Relaxed structures from a DFT study of interstitial O near the interface of HfO2/SiO2 on Si(110)

They can include metastable forms and reference structures, such as a clean host or a free molecule. Learned potentials proposed many of the starting structures, and made any amorphous part.

A periodic cell (H4Hf34O131Si122, charge -2), relaxed in r2SCAN:
291
Lattice="10.8885 0 0 0 11.549 0 -0.6497 0.8591 35.8661" pbc="T T T"
Si 2.391 5.825 0.14
Si 8.02 5.971 0.23
Si 6.715 7.953 0.245
Si 2.521 9.823 0.238
Si 6.756 3.934 0.315
Si 1.156 7.874 0.298
Si 2.626 2.108 0.409
Si 7.9 10.017 0.352
Si 6.49 0.361 0.504
Si 8.101 2.029 0.519
Si 1.118 3.9 0.508
Si 1.252 0.21 0.552
Si 3.922 5.942 2.062
Si 9.331 5.95 2.244
Si 5.306 7.886 2.169
Si 3.884 9.778 2.208
Si 3.939 2.167 2.348
Si 5.364 4.055 2.258
Si 10.714 7.887 2.272
Si 9.33 9.832 2.275
Si 5.179 0.187 2.388
Si 10.769 0.155 2.439
Si 9.437 2.081 2.418
Si 10.705 4.032 2.422
Si 2.594 5.972 4.101
Si 6.619 7.874 4.15
Si 6.636 0.17 4.234
Si 2.549 2.145 4.243
Si 6.658 4.059 4.219
Si 8.013 5.976 4.193
Si 1.186 7.874 4.197
Si 2.568 9.777 4.187
Si 7.994 9.793 4.213
Si 1.25 0.172 4.293
Si 7.984 2.105 4.255
Si 1.208 4.074 4.291
Si 5.28 0.189 6.144
Si 3.932 2.127 6.143
Si 5.287 4.054 6.13
Si 3.912 5.97 6.087
Si 9.36 5.978 6.129
Si 5.283 7.88 6.089
Si 10.744 7.884 6.144
Si 3.933 9.801 6.121
Si 9.36 9.801 6.145
Si 10.726 0.184 6.154
Si 9.366 2.119 6.175
Si 10.726 4.058 6.209
Si 7.991 5.98 8.039
Si 6.609 7.885 8.025
Si 1.226 11.738 8.029
Si 6.629 0.199 8.069
Si 2.577 2.126 8.067
Si 8.002 2.126 8.105
Si 1.209 4.045 8.135
Si 6.636 4.048 8.06
Si 2.581 5.96 8.065
Si 1.227 7.899 8.063
Si 2.587 9.818 8.067
Si 7.977 9.805 8.068
Si 9.412 5.997 9.908
Si 10.698 11.729 9.87
Si 3.893 2.139 10.023
Si 9.403 2.123 10.017
Si 5.312 4.029 10.009
Si 3.916 5.933 10.034
Si -0.138 7.92 9.974
Si 5.249 7.887 9.953
Si 3.909 9.828 10.04
Si 9.348 9.818 9.985
Si 5.272 11.754 9.991
Si -0.16 4.074 10.07
Si 2.363 2.175 11.85
Si 6.856 4.026 11.816
Si 8.093 6.002 11.806
Si 6.703 7.882 11.781
Si 1.117 11.737 11.759
Si 1.242 7.874 11.885
Si 6.668 11.775 11.875
Si 8.113 2.062 11.99
Si 2.549 5.948 11.994
Si 8.037 9.827 11.957
Si 2.521 9.85 11.984
Si 1.025 4.079 12.132
Si 5.367 4.104 13.537
Si 5.144 0.449 13.625
Si 3.822 2.352 13.601
Si 5.392 8.017 13.686
Si -0.127 11.73 13.717
Si 4.073 6.017 13.812
Si 9.284 6.014 13.815
Si -0.065 7.799 13.805
Si 4.1 9.929 13.767
Si 9.498 9.702 13.864
Si 9.221 1.912 14.129
Si 10.44 4.006 14.164
O 1.247 11.887 14.67
H 5.844 0.725 14.881
H 8.282 6.229 14.897
O 6.388 8.357 14.942
O 3.271 2.796 15.123
O 5.622 3.952 15.203
O 0.86 7.824 15.195
O 3.504 5.483 15.296
O 8.771 9.344 15.305
O 8.231 1.501 15.402
O 3.882 9.699 15.392
O 0.252 4.248 15.659
Si 4.097 4.035 15.863
Si 7.283 9.246 15.954
O 6.858 10.812 16.097
Si 1.269 11.566 16.249
O 0.448 10.177 16.375
Si 7.622 0.602 16.647
Si 0.933 8.645 16.586
Si 3.463 9.932 16.922
O 2.722 11.377 16.913
O 0.527 1.183 17.013
Si -0.141 4.523 17.202
O 2.426 8.706 17.209
O 9.388 5.402 17.337
O 4.043 3.921 17.442
O 7.178 8.507 17.358
O 6.538 1.431 17.538
O 8.811 11.671 17.63
O -0.054 8.047 17.679
O 10.414 3.181 18.028
O 1.047 5.292 17.981
O 4.548 9.96 18.113
Si 0.493 1.957 18.417
O 7.044 5.931 18.615
Si 8.629 5.787 18.699
O 1.949 2.35 19.012
Si 6.518 1.835 19.128
O 8.989 7.359 19.154
Hf 6.855 7.972 19.221
Si 10.486 8.027 19.244
O 7.304 3.21 19.329
Hf 3.677 3.738 19.388
Hf 9.129 11.158 19.511
O -0.095 1.035 19.641
Si 1.252 5.558 19.597
O 4.784 7.953 19.681
Si 4.255 9.534 19.685
O 5.014 2.081 19.76
O 2.835 5.589 19.816
O 7.739 9.662 19.864
O 7.281 0.653 19.981
O 0.598 7.005 19.981
O 10.403 9.474 19.959
O 8.995 5.016 20.073
O 2.764 9.875 20.141
O 0.569 4.377 20.452
O 5.034 4.838 20.503
Hf 7.002 4.584 20.741
O 5.282 10.173 20.749
O 6.737 6.757 21.002
Hf 1.624 1.493 21.105
O 3.017 2.992 21.156
Hf 4.505 6.693 21.469
O 9.059 11.333 21.532
Hf 6.94 10.827 21.657
O 3.195 0.523 21.812
Hf 10.108 4.706 21.923
O 3.093 8.014 22.001
O 0.741 11.227 21.994
Hf 4.593 2.15 22.067
O 6.396 3.104 22.059
O 9.582 7.473 22.086
Hf 10.03 9.472 22.24
Hf 2.521 10.039 22.178
O 8.088 5.072 22.529
O 7.832 9.238 22.559
O 9.474 2.937 22.695
O 5.673 12.048 22.657
O 1.037 2.188 22.846
O 3.411 5.621 22.808
Hf 7.766 7.168 22.82
O 0.564 5.569 22.954
O 0.97 8.824 22.974
O 5.635 7.472 23.08
Hf 10.141 0.931 23.259
Hf 1.785 7.015 23.486
O 3.754 2.943 23.755
Hf 7.582 2.977 23.779
O 3.827 10.075 23.761
O 8.23 1.049 23.853
O 9.794 10.524 23.885
O 5.976 4.758 24.412
Hf 4.016 4.907 24.583
Hf 4.93 8.546 24.646
O 6.362 10.145 24.596
Hf 5.052 11.712 24.657
O 6.033 1.963 24.793
Hf 1.938 2.305 24.803
O 8.343 6.815 24.755
O 3.369 7.197 24.794
O 0.206 1.166 25.016
O 3.208 0.799 25.301
O 2.077 4.289 25.291
O 0.682 6.754 25.34
Hf 8.335 10.478 25.458
O 7.944 3.597 25.652
Hf 7.136 5.522 26.017
O 5.844 7.148 25.988
O 9.852 9.217 26.007
Hf 9.841 7.327 26.151
O 8.909 11.995 26.464
O 3.875 5.49 26.635
O 4.531 9.371 26.596
O 5.443 11.875 26.676
Hf 6.371 2.412 26.792
O 1.614 2.025 26.899
Hf 1.745 5.633 26.878
O 7.429 9.711 27.05
Hf -0.072 12.06 27.064
O 8.58 6.134 27.337
O 4.405 2.582 27.378
O 6.169 4.4 27.363
Hf 4.357 7.444 27.436
O 2.348 7.67 27.417
O 1.723 10.842 27.389
Hf 3.301 0.79 27.473
O 0.124 4.63 27.602
O -0.117 7.369 28.001
Hf 5.833 10.162 27.998
Hf 1.083 9.048 28.25
O 2.461 4.404 28.403
O -0.446 1.739 28.48
O 10.326 10.425 28.46
O 6.917 1.87 28.564
Hf 4.499 4.361 28.599
Hf 1.069 2.98 28.764
O 5.505 8.408 28.854
Hf 9.763 5.605 28.992
O 4.368 11.413 29.007
O 4.081 6.336 29.071
O 2.502 1.592 29.296
O 7.919 11.28 29.5
O 8.399 4.446 29.759
Si 9.375 10.588 29.765
Si 7.298 1.18 29.957
O 5.814 4.946 30.053
O 1.722 8.923 30.059
O 0.267 4.31 30.189
O 8.993 9.136 30.261
O 4.348 3.156 30.38
Hf 4.067 1.126 30.632
O 9.697 6.732 30.628
O 8.389 2.071 30.722
Hf 5.289 6.892 30.663
O 10.251 11.407 30.848
O 6.015 0.903 30.878
Si 8.18 3.639 31.138
O 7.143 7.431 31.115
Si 8.681 7.848 31.173
O 3.997 8.278 31.314
Si 2.421 8.39 31.442
Si 5.234 4.117 31.535
O 0.417 2.218 31.641
Si 0.07 3.819 31.731
O 1.768 6.954 31.853
O 6.805 3.751 31.964
Si -0.282 0.807 32.085
O 4.678 5.559 32.084
O 9.417 4.001 32.168
O 3.259 11.714 32.158
O 1.104 4.571 32.731
O 9.01 8.327 32.705
O 2.022 9.387 32.66
O 4.511 3.027 32.752
O 9.262 1.055 32.949
O 0.78 11.621 33.049
Si 1.303 6.135 33.144
Si 2.235 10.921 33.102
O -0.158 6.596 33.664
Si 9.59 7.658 34.024
Si 4.388 3.022 34.336
Si 8.981 1.127 34.512
O 2.279 6.388 34.453
O 2.692 10.879 34.685
O 8.429 6.87 34.848
O 8.165 2.465 34.947
O 2.84 3.017 34.88
H 5.147 8.805 34.933
O 5.043 1.657 34.992
O 5.098 4.362 34.964
O 10.243 8.807 34.979
O 8.217 11.306 34.95
O -0.476 1.255 35.219
H -0.505 4.588 35.261

A periodic cell (H4Hf34O131Si122), relaxed in r2SCAN:
291
Lattice="10.8885 0 0 0 11.549 0 -0.6497 0.8591 35.8661" pbc="T T T"
Si 2.385 5.861 0.159
Si 6.715 7.958 0.242
Si 8.019 5.974 0.321
Si 1.149 7.917 0.311
Si 2.542 9.855 0.268
Si 7.892 10.032 0.309
Si 6.747 3.952 0.357
Si 1.223 0.228 0.538
Si 6.482 0.373 0.5
Si 8.095 2.037 0.482
Si 2.566 2.146 0.466
Si 1.087 3.952 0.525
Si 3.912 5.967 2.072
Si 5.301 7.905 2.169
Si 3.878 9.798 2.237
Si 5.337 4.067 2.275
Si 9.32 5.979 2.309
Si 10.705 7.916 2.283
Si 9.312 9.855 2.252
Si 5.173 0.207 2.389
Si 10.759 0.166 2.434
Si 9.426 2.093 2.391
Si 3.917 2.179 2.371
Si 10.679 4.055 2.437
Si 2.578 5.99 4.106
Si 6.627 0.191 4.235
Si 7.976 2.122 4.24
Si 6.647 4.074 4.227
Si 7.99 6 4.233
Si 1.177 7.897 4.206
Si 6.604 7.898 4.156
Si 2.558 9.797 4.207
Si 7.982 9.814 4.199
Si 1.234 0.187 4.295
Si 2.531 2.159 4.264
Si 1.195 4.09 4.296
Si 5.27 0.208 6.147
Si 5.273 4.07 6.135
Si 3.902 5.987 6.087
Si 5.267 7.901 6.092
Si 10.73 7.903 6.149
Si 3.924 9.822 6.134
Si 9.347 9.819 6.136
Si 10.711 0.201 6.153
Si 3.921 2.143 6.155
Si 9.356 2.138 6.165
Si 10.713 4.075 6.213
Si 9.35 5.996 6.152
Si 1.214 0.206 8.026
Si 6.599 7.903 8.024
Si 6.622 0.218 8.067
Si 2.564 2.143 8.074
Si 7.99 2.144 8.096
Si 1.2 4.063 8.136
Si 6.627 4.065 8.062
Si 2.569 5.977 8.063
Si 7.978 5.997 8.054
Si 1.218 7.917 8.061
Si 2.574 9.837 8.072
Si 7.964 9.822 8.059
Si 9.402 6.014 9.918
Si 5.238 7.903 9.948
Si 10.685 11.746 9.864
Si 9.394 2.142 10.007
Si 3.885 2.155 10.025
Si 5.301 4.045 10.009
Si 3.908 5.949 10.028
Si -0.15 7.937 9.968
Si 3.903 9.846 10.039
Si 9.338 9.834 9.974
Si 5.262 11.772 9.988
Si -0.172 4.091 10.069
Si 1.111 11.755 11.747
Si 2.354 2.192 11.849
Si 6.846 4.043 11.815
Si 8.083 6.017 11.816
Si 6.694 7.896 11.775
Si 1.235 7.891 11.872
Si 8.023 9.844 11.942
Si 6.661 11.793 11.87
Si 8.105 2.081 11.979
Si 2.537 5.963 11.984
Si 2.51 9.868 11.976
Si 1.018 4.094 12.127
Si 5.358 4.119 13.535
Si 5.136 0.465 13.62
Si 3.811 2.366 13.601
Si 5.371 8.03 13.668
Si -0.134 11.74 13.701
Si 4.057 6.031 13.8
Si 9.28 6.027 13.823
Si -0.073 7.813 13.785
Si 9.49 9.716 13.838
Si 4.087 9.947 13.754
Si 9.222 1.929 14.109
Si 10.445 4.021 14.161
O 1.239 11.881 14.667
H 5.828 0.744 14.88
H 8.29 6.247 14.915
O 6.365 8.36 14.935
O 3.261 2.807 15.131
O 5.611 3.975 15.208
O 0.858 7.848 15.177
O 3.485 5.504 15.291
O 8.76 9.367 15.286
O 8.223 1.513 15.383
O 3.86 9.724 15.386
O 0.267 4.252 15.665
Si 4.082 4.059 15.845
Si 7.272 9.257 15.918
O 6.836 10.815 16.096
Si 1.251 11.571 16.241
O 0.423 10.19 16.399
Si 7.598 0.617 16.606
Si 0.92 8.657 16.567
Si 3.441 9.944 16.909
O 2.696 11.387 16.932
O 0.504 1.195 17
Si -0.118 4.532 17.201
O 2.408 8.717 17.209
O 9.417 5.422 17.346
O 7.178 8.512 17.332
O 4.022 3.956 17.436
O 6.511 1.447 17.505
O 8.779 11.695 17.617
O -0.07 8.037 17.655
O 10.417 3.203 18.049
O 1.077 5.28 18.006
O 4.525 9.963 18.113
Si 0.474 1.957 18.401
O 7.05 5.912 18.618
Si 8.641 5.785 18.695
O 1.932 2.339 19.016
Si 6.498 1.842 19.086
O 8.973 7.364 19.152
Hf 6.842 7.964 19.161
Si 10.469 8.04 19.212
O 7.293 3.204 19.32
Hf 3.625 3.758 19.347
Hf 9.109 11.172 19.47
O -0.108 1.032 19.634
Si 1.25 5.597 19.611
O 4.987 2.095 19.729
O 4.768 7.944 19.672
Si 4.219 9.517 19.664
O 2.838 5.63 19.857
O 10.369 9.489 19.927
O 7.691 9.667 19.851
O 7.244 0.653 19.952
O 0.592 7.043 19.973
O 9 5.012 20.074
O 2.718 9.812 20.132
O 0.581 4.424 20.491
O 5.016 4.8 20.495
Hf 7 4.586 20.716
O 5.205 10.174 20.764
O 6.693 6.757 20.981
Hf 1.61 1.486 21.077
O 2.974 2.998 21.149
Hf 4.48 6.655 21.417
O 9.034 11.332 21.509
Hf 6.908 10.81 21.584
O 3.178 12.057 21.784
Hf 4.599 2.156 21.939
Hf 10.084 4.673 21.932
O 9.554 7.494 22.02
O 3.076 7.968 22.044
O 0.718 11.203 21.983
O 6.39 3.12 22.059
Hf 2.48 10.006 22.141
Hf 10.01 9.461 22.192
O 8.085 5.104 22.502
O 7.785 9.25 22.54
O 5.681 0.546 22.62
O 9.409 2.857 22.582
O 0.997 2.162 22.844
O 3.417 5.569 22.812
Hf 7.746 7.191 22.751
O 0.499 5.579 23.02
O 0.94 8.792 22.961
O 5.607 7.403 23.088
Hf 10.104 0.893 23.199
Hf 1.777 6.99 23.488
O 3.813 2.824 23.748
O 3.782 10.049 23.743
Hf 7.584 2.946 23.776
O 8.235 0.973 23.899
O 9.746 10.477 23.863
O 6.018 4.622 24.449
Hf 4.05 4.786 24.52
Hf 4.928 11.721 24.508
Hf 4.884 8.502 24.62
O 6.267 10.176 24.556
O 8.38 6.964 24.732
Hf 1.856 2.252 24.763
O 3.325 7.117 24.871
O 0.111 1.115 25.022
O 6.166 1.853 24.967
O 8.418 3.932 25.248
O 2.094 4.241 25.249
O 3.088 0.745 25.25
Hf 8.238 10.574 25.349
O 0.666 6.846 25.436
Hf 7.351 5.517 25.815
O 5.874 7.062 25.917
O 9.818 9.424 26.095
Hf 9.82 7.508 26.191
O 8.654 12.105 26.517
O 3.945 5.326 26.623
O 4.492 9.19 26.576
O 5.172 11.673 26.586
Hf 1.781 5.617 26.796
O 1.56 1.993 26.875
Hf 6.388 1.833 26.962
O 6.266 4.054 27.048
O 7.33 9.719 26.952
Hf -0.254 12 27.05
O 8.6 6.172 27.312
O 1.634 10.764 27.335
Hf 3.132 0.663 27.426
O 4.428 2.335 27.393
Hf 4.485 7.294 27.393
O 0.179 4.702 27.613
O 2.445 7.45 27.658
Hf 5.764 10.183 27.939
O -0.193 7.495 28.074
O 6.665 3.401 28.312
Hf 1.139 9.013 28.327
O -0.505 1.759 28.419
Hf 4.498 4.121 28.368
O 2.53 4.406 28.434
O 10.356 10.466 28.569
O 6.72 12.149 28.561
Hf 1.03 2.982 28.695
O 5.116 5.983 28.905
O 5.339 8.459 28.888
Hf 9.791 5.666 29
O 4.151 11.3 29.012
O 2.473 1.66 29.285
O 8.302 4.648 29.783
Si 7.254 0.802 30.104
O 0.199 4.243 30.145
O 1.886 8.975 30.09
Si 9.706 10.579 30.055
O 8.172 11.03 30.242
O 8.161 2.107 30.348
O 4.575 3.191 30.306
Hf 5.506 7.173 30.538
Hf 4.012 1.048 30.564
O 9.745 9.086 30.598
O 9.827 6.625 30.744
O 7.383 7.667 30.764
O -0.207 11.548 30.888
O 5.931 0.776 31.006
Si 8.138 3.604 30.991
Si 8.919 7.855 31.235
O 4.123 8.295 31.36
Si 2.531 8.435 31.493
O 4.958 5.537 31.582
Si 0.053 3.834 31.726
Si 5.177 3.959 31.658
O 0.569 2.292 31.804
O 6.765 3.718 31.825
O 1.88 6.998 31.876
O 9.358 3.845 32.06
Si -0.101 0.873 32.224
O 3.256 11.764 32.159
O 1.038 4.678 32.681
O 2.134 9.432 32.698
O 4.379 3.135 32.819
O 8.811 8.199 32.818
O 9.322 1.065 32.895
Si 1.301 6.211 33.154
Si 2.327 10.952 33.199
O 0.876 11.665 33.251
O -0.146 6.708 33.634
Si 9.556 7.66 34.123
Si 4.33 3.081 34.441
Si 8.953 1.15 34.468
O 2.28 6.408 34.458
O 2.82 10.878 34.754
O 8.113 2.486 34.867
O 2.787 3.088 34.924
H 5.162 8.767 34.919
O 8.175 11.328 34.872
O 5.009 1.706 34.99
O 5.096 4.426 34.954
O 8.5 6.799 34.989
O 10.212 8.861 34.996
O -0.532 1.293 35.222
H -0.5 4.632 35.247

A periodic cell (H4Hf34O131Si122), relaxed in r2SCAN:
291
Lattice="10.8885 0 0 0 11.549 0 -0.6497 0.8591 35.8661" pbc="T T T"
Si 2.404 5.856 0.166
Si 6.708 7.978 0.248
Si 6.763 3.966 0.326
Si 8.019 6.004 0.276
Si 1.186 7.916 0.326
Si 2.551 9.867 0.251
Si 7.901 10.042 0.312
Si 1.231 0.232 0.534
Si 6.493 0.388 0.484
Si 8.108 2.05 0.477
Si 2.582 2.145 0.452
Si 1.102 3.949 0.529
Si 3.93 5.967 2.073
Si 5.307 7.915 2.176
Si 3.891 9.81 2.223
Si 5.359 4.071 2.259
Si 9.335 5.986 2.271
Si 10.723 7.922 2.283
Si 9.325 9.86 2.251
Si 5.189 0.216 2.377
Si 10.766 0.177 2.429
Si 9.431 2.103 2.392
Si 3.932 2.186 2.36
Si 10.691 4.06 2.437
Si 2.593 5.992 4.107
Si 6.641 0.194 4.229
Si 7.989 2.125 4.244
Si 6.662 4.077 4.217
Si 8.009 6.003 4.208
Si 1.191 7.9 4.207
Si 6.619 7.901 4.156
Si 2.57 9.804 4.197
Si 7.996 9.816 4.2
Si 1.245 0.194 4.29
Si 2.546 2.164 4.256
Si 1.207 4.094 4.297
Si 5.283 0.208 6.142
Si 3.935 2.145 6.149
Si 5.289 4.071 6.129
Si 3.916 5.987 6.089
Si 9.363 5.997 6.139
Si 5.282 7.901 6.095
Si 3.937 9.823 6.128
Si 9.361 9.82 6.138
Si 10.726 0.202 6.154
Si 9.37 2.138 6.17
Si 10.727 4.076 6.215
Si 10.745 7.903 6.151
Si 1.229 0.203 8.029
Si 7.993 5.996 8.047
Si 6.612 7.9 8.031
Si 6.635 0.215 8.065
Si 2.578 2.141 8.072
Si 8.005 2.14 8.103
Si 1.213 4.061 8.139
Si 6.642 4.062 8.06
Si 2.584 5.974 8.066
Si 1.233 7.914 8.066
Si 2.59 9.833 8.072
Si 7.979 9.819 8.063
Si 9.417 6.011 9.916
Si 10.701 11.739 9.872
Si 3.899 2.149 10.024
Si 9.409 2.135 10.017
Si 5.317 4.039 10.009
Si 3.922 5.943 10.034
Si -0.132 7.932 9.977
Si 5.254 7.898 9.96
Si 3.917 9.839 10.043
Si 9.353 9.828 9.98
Si 5.277 11.765 9.987
Si -0.158 4.085 10.072
Si 2.367 2.182 11.849
Si 6.862 4.033 11.816
Si 8.097 6.011 11.815
Si 6.706 7.89 11.794
Si 1.125 11.743 11.759
Si 1.251 7.886 11.887
Si 6.679 11.783 11.867
Si 8.121 2.07 11.993
Si 2.549 5.955 11.99
Si 8.042 9.833 11.953
Si 2.533 9.861 11.99
Si 1.031 4.084 12.132
Si 5.371 4.112 13.533
Si 5.161 0.461 13.62
Si 3.828 2.355 13.597
Si 5.388 8.018 13.697
Si -0.119 11.721 13.717
Si 4.069 6.021 13.806
Si 9.293 6.012 13.822
Si -0.056 7.796 13.805
Si 4.114 9.944 13.775
Si 9.502 9.697 13.858
Si 9.233 1.907 14.132
Si 10.452 4.003 14.166
O 1.253 11.855 14.684
H 5.871 0.759 14.868
H 8.299 6.23 14.911
O 6.368 8.325 14.982
O 3.275 2.792 15.126
O 5.625 3.961 15.205
O 0.871 7.816 15.2
O 3.497 5.488 15.294
O 8.763 9.345 15.3
O 8.25 1.488 15.419
O 3.885 9.745 15.407
O 0.27 4.24 15.669
Si 4.096 4.041 15.844
Si 7.28 9.24 15.947
O 6.839 10.8 16.098
Si 1.255 11.544 16.259
O 0.439 10.154 16.41
Si 7.611 0.587 16.634
Si 0.95 8.628 16.589
Si 3.464 9.943 16.934
O 0.483 1.159 17.008
O 2.695 11.374 16.965
Si -0.124 4.511 17.204
O 2.444 8.7 17.216
O 4.039 3.931 17.433
O 9.412 5.403 17.352
O 7.201 8.527 17.38
O 6.532 1.413 17.544
O 8.777 11.633 17.648
O -0.023 8.012 17.694
O 10.405 3.179 18.042
O 1.067 5.257 18.015
O 4.553 9.967 18.134
Si 0.461 1.934 18.402
O 7.057 5.894 18.644
Si 8.648 5.768 18.709
O 1.925 2.319 19.003
Si 6.514 1.801 19.129
O 8.993 7.342 19.165
Hf 6.864 7.947 19.205
Si 10.494 8.007 19.246
Hf 3.651 3.731 19.347
O 7.32 3.16 19.36
Hf 9.11 11.124 19.507
O -0.125 1.019 19.643
Si 1.254 5.551 19.621
O 4.788 7.932 19.679
Si 4.256 9.515 19.688
O 5.001 2.072 19.754
O 2.841 5.594 19.851
O 7.253 0.609 20
O 0.591 6.99 20.015
O 10.391 9.449 19.974
O 7.721 9.615 19.951
O 9.004 4.997 20.09
O 2.751 9.826 20.134
O 0.58 4.372 20.493
O 5.027 4.796 20.49
Hf 7.002 4.562 20.727
O 5.25 10.136 20.803
O 6.716 6.732 21.022
Hf 1.608 1.484 21.064
O 2.982 2.985 21.131
Hf 4.491 6.651 21.419
O 9.051 11.286 21.541
Hf 6.927 10.796 21.684
O 3.168 12.055 21.796
Hf 10.094 4.673 21.934
Hf 4.573 2.144 21.984
O 3.093 7.977 22.022
O 0.724 11.216 21.98
O 6.373 3.091 22.072
O 9.539 7.442 22.091
Hf 2.478 10.014 22.138
Hf 10 9.431 22.241
O 8.068 5.032 22.529
O 5.627 12.054 22.629
O 9.435 2.893 22.699
O 7.837 9.231 22.692
O 1.005 2.194 22.81
O 3.402 5.58 22.792
Hf 7.738 7.117 22.834
O 0.946 8.78 22.947
O 0.519 5.556 23.007
O 5.617 7.41 23.101
Hf 10.13 0.891 23.194
Hf 1.79 6.982 23.46
O 3.745 2.909 23.732
O 8.177 0.941 23.771
Hf 7.566 2.901 23.756
O 3.741 10.036 23.769
O 9.852 10.519 23.9
O 5.968 4.674 24.486
Hf 4.003 4.863 24.549
Hf 4.875 8.511 24.613
O 6.249 10.163 24.556
Hf 4.899 11.7 24.553
Hf 1.867 2.344 24.742
O 6.047 1.866 24.831
O 8.356 6.643 24.76
O 3.352 7.12 24.823
O 0.152 1.195 24.978
O 3.075 0.823 25.258
O 2.096 4.303 25.303
Hf 8.242 10.494 25.311
O 0.718 6.786 25.385
O 7.971 3.495 25.642
O 9.654 9.153 25.94
Hf 7.153 5.416 26.037
O 5.893 7.096 25.982
Hf 9.806 7.29 26.116
O 8.841 12.005 26.361
O 4.571 9.275 26.566
O 5.184 11.799 26.591
O 3.931 5.457 26.682
Hf 6.45 2.232 26.771
O 1.511 2.013 26.91
Hf 1.753 5.721 26.881
O 7.361 9.859 27.016
Hf -0.153 12.022 26.963
O 4.459 2.519 27.338
O 1.706 10.817 27.33
Hf 3.188 0.8 27.419
O 8.584 6.131 27.354
O 6.323 4.166 27.461
Hf 4.504 7.422 27.452
O 2.481 7.667 27.53
O 0.165 4.66 27.655
Hf 5.768 10.315 27.922
O -0.077 7.374 27.978
O 2.497 4.046 28.127
Hf 1.136 9.039 28.267
O 6.819 1.186 28.428
O 10.295 1.682 28.414
Hf 4.515 4.292 28.405
O 10.352 10.447 28.418
Hf 0.863 2.883 28.785
O 2.569 5.302 28.899
O 5.221 6.141 28.929
O 5.319 8.621 28.945
Hf 9.781 5.668 28.998
O 4.226 11.443 29.002
O 2.447 1.691 29.333
O 8.262 4.59 29.718
Si 9.581 10.595 29.845
O 8.055 11.124 29.872
Si 7.287 1.005 29.97
O 1.783 8.964 30.072
O 0.179 4.302 30.155
O 4.633 3.29 30.267
O 9.508 9.092 30.345
O 8.285 2.138 30.513
Hf 4.037 1.133 30.572
Hf 5.449 7.278 30.586
O 9.767 6.657 30.725
O -0.383 11.495 30.815
O 5.977 0.883 30.89
Si 8.149 3.672 31.032
O 7.307 7.664 30.957
Si 8.879 7.899 31.214
O 4.024 8.363 31.38
Si 2.431 8.46 31.485
O 0.449 2.291 31.623
O 4.896 5.607 31.599
Si 0.032 3.87 31.726
Si 5.176 4.043 31.659
O 6.764 3.818 31.84
O 1.811 7.012 31.886
Si -0.191 0.865 32.113
O 9.355 3.977 32.102
O 3.291 11.758 32.13
O 1.065 4.646 32.688
O 2.021 9.471 32.672
O 4.382 3.148 32.782
O 9.001 8.356 32.763
O 9.292 1.079 32.885
Si 2.292 10.991 33.141
O 0.863 11.742 33.117
Si 1.289 6.194 33.167
O -0.169 6.65 33.665
Si 9.59 7.7 34.093
Si 4.343 3.084 34.413
Si 8.969 1.147 34.465
O 2.281 6.405 34.457
O 2.766 10.925 34.703
O 8.144 2.489 34.876
O 2.803 3.088 34.907
O 5.113 4.43 34.922
O 8.433 6.894 34.884
H 5.149 8.799 34.929
O 8.189 11.328 34.875
O 5.03 1.713 34.962
O -0.63 8.856 35.009
O -0.502 1.271 35.195
H -0.497 4.636 35.259
